Calculations on the Mössbauer signal from 119Sn nuclei in Sn<sub>4</sub>Sb<sub>2</sub>AsSe (space group Fmm2, no. 42) with r2SCAN+rVV10 yield an average isomer shift relative to CaSnO<sub>3</sub> or SnO<sub>2</sub> of 2.72 mm/s.

Calculations on the Mössbauer signal from 119Sn nuclei in CaPdSn<sub>3</sub> (space group I4mm, no. 107) with r²SCAN yield an average isomer shift relative to CaSnO<sub>3</sub> or SnO<sub>2</sub> of 2.20 mm/s.

With r²SCAN, we obtain for the Mössbauer signal from 119Sn nuclei in Yb<sub>4</sub>Mn<sub>2</sub>Sn<sub>5</sub> (space group C2/m, no. 12) an average isomer shift relative to CaSnO<sub>3</sub> or SnO<sub>2</sub> of 1.93 mm/s.

With r²SCAN, we obtain for the Mössbauer signal from 119Sn nuclei in Sr<sub>2</sub>IrAu<sub>3</sub>Sn<sub>4</sub> (space group P-4m2, no. 115) an average isomer shift relative to CaSnO<sub>3</sub> or SnO<sub>2</sub> of 1.90 mm/s.

With r²SCAN, we obtain for the Mössbauer signal from 119Sn nuclei in In<sub>3</sub>Sn<sub>4</sub>Bi (space group Pmn2<sub>1</sub>, no. 31) an average isomer shift relative to CaSnO<sub>3</sub> or SnO<sub>2</sub> of 2.51 mm/s.

With r²SCAN, we obtain for the 119Sn Mössbauer spectrum of La2Pd4ZnSn3 (space group P-4m2) an average isomer shift relative to CaSnO<sub>3</sub> or SnO<sub>2</sub> of 1.71 mm/s.

With r²SCAN, we obtain for the 119Sn Mössbauer spectrum of La11Ni4Sn6 (space group C2/m) an average isomer shift relative to CaSnO<sub>3</sub> or SnO<sub>2</sub> of 1.86 mm/s.

With r2SCAN+rVV10, we obtain for the 119Sn Mössbauer spectrum of SnBSe3 (space group P1) an average isomer shift relative to CaSnO<sub>3</sub> or SnO<sub>2</sub> of 3.23 mm/s.

Calculations on the 119Sn Mössbauer spectrum of CaCuSn4 (space group Cmcm) with r²SCAN yield an average isomer shift relative to CaSnO<sub>3</sub> or SnO<sub>2</sub> of 2.39 mm/s.

Calculations on the Mössbauer signal from 119Sn nuclei in Tm<sub>2</sub>NiSn<sub>6</sub> (space group Cmmm, no. 65) with r²SCAN yield an average isomer shift relative to CaSnO<sub>3</sub> or SnO<sub>2</sub> of 2.06 mm/s.

Calculations on the Mössbauer signal from 119Sn nuclei in Sc<sub>9</sub>Sn<sub>3</sub>C<sub>2</sub> (space group P-3m1, no. 164) with r²SCAN yield an average isomer shift relative to CaSnO<sub>3</sub> or SnO<sub>2</sub> of 1.59 mm/s.

With r²SCAN, we obtain for the Mössbauer signal from 119Sn nuclei in Ba<sub>3</sub>GaSn<sub>3</sub> (space group C2/m, no. 12) an average isomer shift relative to CaSnO<sub>3</sub> or SnO<sub>2</sub> of 2.09 mm/s.

Calculations on the Mössbauer signal from 119Sn nuclei in AuSn<sub>5</sub>Se<sub>4</sub> (space group I4/mmm, no. 139) with r2SCAN+rVV10 yield an average isomer shift relative to CaSnO<sub>3</sub> or SnO<sub>2</sub> of 3.34 mm/s.

Calculations on the 119Sn Mössbauer spectrum of BaNi2Sn2 (space group P4/nmm) with r²SCAN yield an average isomer shift relative to CaSnO<sub>3</sub> or SnO<sub>2</sub> of 1.89 mm/s.

With r2SCAN+rVV10, we obtain for the Mössbauer signal from 119Sn nuclei in BaSn<sub>4</sub>Bi<sub>2</sub> (space group C2/m, no. 12) an average isomer shift relative to CaSnO<sub>3</sub> or SnO<sub>2</sub> of 2.77 mm/s.

With r²SCAN, we obtain for the Mössbauer signal from 119Sn nuclei in CrPd<sub>12</sub>Sn<sub>3</sub> (space group P4/mmm, no. 123) an average isomer shift relative to CaSnO<sub>3</sub> or SnO<sub>2</sub> of 1.68 mm/s.

Calculations on the Mössbauer signal from 119Sn nuclei in Sr<sub>2</sub>MgPt<sub>3</sub>Sn<sub>4</sub> (space group P-4m2, no. 115) with r²SCAN yield an average isomer shift relative to CaSnO<sub>3</sub> or SnO<sub>2</sub> of 1.74 mm/s.

With r²SCAN, we obtain for the Mössbauer signal from 119Sn nuclei in Au<sub>3</sub>AlSn<sub>2</sub> (space group Pm, no. 6) an average isomer shift relative to CaSnO<sub>3</sub> or SnO<sub>2</sub> of 2.58 mm/s.

Calculations on the Mössbauer signal from 119Sn nuclei in La<sub>2</sub>AlSn<sub>8</sub> (space group P4/mmm, no. 123) with r²SCAN yield an average isomer shift relative to CaSnO<sub>3</sub> or SnO<sub>2</sub> of 2.54 mm/s.

With r²SCAN, we obtain for the Mössbauer signal from 119Sn nuclei in Ag<sub>5</sub>Sn<sub>3</sub> (space group Cmcm, no. 63) an average isomer shift relative to CaSnO<sub>3</sub> or SnO<sub>2</sub> of 2.55 mm/s.

Calculations on the Mössbauer signal from 119Sn nuclei in SrCaPt<sub>2</sub>Sn<sub>4</sub> (space group Amm2, no. 38) with r²SCAN yield an average isomer shift relative to CaSnO<sub>3</sub> or SnO<sub>2</sub> of 2.07 mm/s.

With r²SCAN, we obtain for the 119Sn Mössbauer spectrum of CaSn3O(PO4)3 (space group P21/m) an average isomer shift relative to CaSnO<sub>3</sub> or SnO<sub>2</sub> of 2.03 mm/s.

With r²SCAN, we obtain for the Mössbauer signal from 119Sn nuclei in Sr<sub>2</sub>PdCu<sub>3</sub>Sn<sub>4</sub> (space group P-4m2, no. 115) an average isomer shift relative to CaSnO<sub>3</sub> or SnO<sub>2</sub> of 1.93 mm/s.

With r2SCAN+rVV10, we obtain for the Mössbauer signal from 119Sn nuclei in BiSnSe (space group R3m, no. 160) an average isomer shift relative to CaSnO<sub>3</sub> or SnO<sub>2</sub> of 3.40 mm/s.

Calculations on the Mössbauer signal from 119Sn nuclei in Y<sub>3</sub>CuSn<sub>3</sub> (space group C2/m, no. 12) with r²SCAN yield an average isomer shift relative to CaSnO<sub>3</sub> or SnO<sub>2</sub> of 1.81 mm/s.

Calculations on the Mössbauer signal from 119Sn nuclei in Ba<sub>2</sub>ScZn<sub>3</sub>Sn<sub>4</sub> (space group P-4m2, no. 115) with r²SCAN yield an average isomer shift relative to CaSnO<sub>3</sub> or SnO<sub>2</sub> of 2.06 mm/s.

With r²SCAN, we obtain for the Mössbauer signal from 119Sn nuclei in Pd<sub>15</sub>AgSn<sub>4</sub> (space group P4/mmm, no. 123) an average isomer shift relative to CaSnO<sub>3</sub> or SnO<sub>2</sub> of 1.65 mm/s.

Calculations on the Mössbauer signal from 119Sn nuclei in LaIrPdSn<sub>2</sub> (space group P4/nmm, no. 129) with r²SCAN yield an average isomer shift relative to CaSnO<sub>3</sub> or SnO<sub>2</sub> of 1.62 mm/s.

With r2SCAN+rVV10, we obtain for the 119Sn Mössbauer spectrum of Ca2MgSn3Te6 (space group C2/m) an average isomer shift relative to CaSnO<sub>3</sub> or SnO<sub>2</sub> of 3.77 mm/s.

Calculations on the Mössbauer signal from 119Sn nuclei in Ba<sub>2</sub>AgAu<sub>4</sub>Sn<sub>3</sub> (space group P-4m2, no. 115) with r²SCAN yield an average isomer shift relative to CaSnO<sub>3</sub> or SnO<sub>2</sub> of 1.97 mm/s.

With r²SCAN, we obtain for the 119Sn Mössbauer spectrum of BaNiAuSn2 (space group P4/nmm) an average isomer shift relative to CaSnO<sub>3</sub> or SnO<sub>2</sub> of 1.97 mm/s.

With r²SCAN, we obtain for the Mössbauer signal from 119Sn nuclei in Sr<sub>2</sub>PtSn<sub>3</sub> (space group Fmmm, no. 69) an average isomer shift relative to CaSnO<sub>3</sub> or SnO<sub>2</sub> of 1.94 mm/s.